crystal  symmetry  system  method  remark  magnetic moment [μB per atom]
YFeSi  P4/nmm  (100) surface, 6.0 Å film  BEEF-vdW  -  0.46
hexagonal UHg₂  P6/mmm, #191  -  r²SCAN  -  1.12
monoclinic iron(II) niobate (FeNb₂O₆)  C2/m, #12  (001) face, 17.9 Å film  r2SCAN+rVV10  -  0.44
Ti₂VSn  -  (110) slab, about 12 Å thick (on the ordered crystal's own axes), with Ge for the outermost Sn  BEEF-vdW  doubtful: the cells may be in different spin or electronic states, so their differences needn't come from the stated change  0.31
SrNiF₄  -  (010) slab, about 7 Å thick (on the ordered crystal's own axes), with H for the outermost F  vdW-DF-cx  -  0.33
monoclinic SrCaNi₄F₁₂  C2/m, #12  -  GGA-PBEsol  -  0.44
hexagonal U₂Co₃Si  P6₃/mmc, #194  (10-10) face, 13.1 Å film  GGA-PBEsol  -  0.12
CrTi2NbN4  P2/m  -  r2SCAN-L  -  0.25
tetragonal Co₂Ni  I4/mmm, #139  -  LDA  -  1.27
tetragonal WCoNi₂  I4/mmm, #139  (100) face, 5.2 Å film  r2SCAN-L  -  0.24
orthorhombic InCrS₃  Cmc2₁, #36  -  MS1  -  0.60
rhombohedral Fe₆Ga  R-3m, #166  (0001) face, 17.1 Å film  HSE  -  2.42